Simulation summary

We ran r2SCAN+rVV10 on Ti(OiPr)4 adsorbed on bare Ir(111) (molecular adsorbate, areal density 0.63 nm⁻²) and found that its net QTAIM charge of the adsorbate is 0.13 e and its change in surface work function due to the adsorbate is -1.90 eV.

We ran DFT-HSE06 on polar orthorhombic (Pca21) ZrO2 with In on 6.25% of the cation sites and Ta on 6.25% of the cation sites (stress-free, one quasi-random Zr28In2Ta2O64 cell) (remark: not checked against measurements) and found that its Hill average of the bulk modulus, K$_H$ is 197 GPa and its shear modulus G (VRH) is 104 GPa.

We ran ωB97M-V//ωB97X-D3(BJ) on the gas-phase dissociation GeF4(NCMe)⁻ (in loosely held pieces) → GeF3(NCMe)⁻ (as loosely held pieces) + F (NCMe: acetonitrile) (remark: not checked against measurements) and found that its dissociation energy at 0 K is 2.80 eV.

When methanol adsorbed on clean Mo(110) (molecular adsorbate, areal density 0.89 nm⁻²) is calculated with RPBE (remark: at best metastable, as a reacted form is lower in r2SCAN+rVV10), the d$_{min}$(O_ads-Mo_surf) is 2.37 Å.